the reaction RhCl(CO)2* → Rh(CO)2* + Cl* on Rh(111) precovered with 11.9 H per nm², 1.01 nm² cell by harmonic transition-state theory on rev-vdW-DF2 (remark: this method missed its lab check on clean surfaces' barriers; may be too fast, as any rise to the separated fragments isn't counted) → log10(k1/s⁻¹), forward step, T = 200 °C 9.7, log10(k1/s⁻¹), forward step, T = 300 °C 10.3, log10(k1/s⁻¹), forward step, T = 400 °C 10.7, log10(reaction probability per collision from the gas) at 300 °C, site blocking by the layer ignored 0.0
Te-alloyed polar Pca2₁ Hf0.5Zr0.5O2 with Te on 6.25% of cation sites, stress-free, single Hf15Zr15Te2O64 special quasirandom structure, collective polarization reversal through the Pbcm intermediate with oxygen crossing the cation planes by HSE06 on r2SCAN+rVV10 geometries (remark: not checked against measurements) → ΔEsw (switching barrier) 185.6 meV per formula unit
isolated neutral H–La atom pair, putative electronic ground state by scalar-relativistic r2SCAN → highest occupied molecular orbital energy at a separation of 1.2 Å -3.51 eV, highest occupied molecular orbital energy at a separation of 1.3 Å -3.49 eV, highest occupied molecular orbital energy at a separation of 1.4 Å -2.59 eV, highest occupied molecular orbital energy at a separation of 1.5 Å -2.67 eV, highest occupied molecular orbital energy at a separation of 1.6 Å -2.74 eV
hydroxylated monoclinic ZrO2(-111) surface (4.5 bridging OH/nm²), surface O atom (bonded to Zr, and to Zr of the adsorbate; accepting an H bond from O; 0.3 Å above the adsorbate-free surface's top heavy atom) beside the adsorbed product of the step O-H* + ZrCp(NMe2)3 → O-Zr(C5H5)(NMe2)2* + HNMe2, surface concentration Γ = 0.75 nm⁻² by r2SCAN on r2SCAN+rVV10 geometries (remark: the product may have lower forms) → ground-state partial charge on O from Bader analysis -1.23 e, O Bader charge (core-hole state, incl. hole charge) -0.77 e
monoclinic hafnium oxide (P21/c), Au replacing Hf, M_tot = 0 μ_B at q = -1, M_tot = 1 μ_B at q = -2 by DD-r2SCAN (remark: the host also self-traps holes; such values missed their lab check) → emission linewidth at 0 K for hole capture by the -2 charge state 0.57 eV
pristine Si(001)(2×1), gain peak (mostly the antisymmetric Si-H stretch of SiH3 bonded to Si) in the infrared difference spectrum (after less before, reacting groups only, field normal to the surface, 20 cm-1 line width) of the step Si2H6(g) → Si2H5* + H* (at the two atoms of one dimer (bare Si and bare C)), 2.4 nm² per periodic cell by r2SCAN+rVV10 (remark: the product may have lower forms) → harmonic frequency 2214 cm^-1
gaseous AlMe(OH)2, name: dihydroxo(methyl)aluminium by ωB97M-V//ωB97X-D3(BJ) → energy change on structural relaxation of the cation after vertical ionization -1.08 eV
rutile germanium dioxide, interstitial H, at the energy minimum of the migration path by PBEsol (remark: not checked against measurements) → relaxation volume of the defect with charge +1, electron chemical potential at the VBM 3.0 Å³, defect relaxation volume in charge state +1 at EF = E_CBM 11.2 Å³